Calculated properties

| Crystal | Space group | Theory | Density of electronic states at εF [per eV per atom] |
|---|---|---|---|
| HfZrPd2Au2In2 | P-4m2 | r2SCAN | 0.40 |
| Fe2As3Te | Pm | r2SCAN | 0.23 |
| La2Mg4FeRh | Amm2 | r2SCAN | 0.58 |
| Y4PdTe | Pnma | r2SCAN | 0.60 |
| ScIr5Al4 | P4/mmm | r2SCAN | 0.30 |
| La2NiAu3Sn4 | P-4m2 | r2SCAN | 0.49 |
| Mg2Pt2In | C2/c | r2SCAN | 0.26 |
| LaMnO3 | Pm-3m | r2SCAN+U | 0.098 |
| Sr2RhPtIn4 | Amm2 | r2SCAN | 0.42 |
| LaYAgZn | P4mm | r2SCAN | 0.68 |
| Sr4AuIn3 | P4/mmm | r2SCAN | 0.54 |
| Rh3PdSn2 | Pmc2_1 | r2SCAN | 0.50 |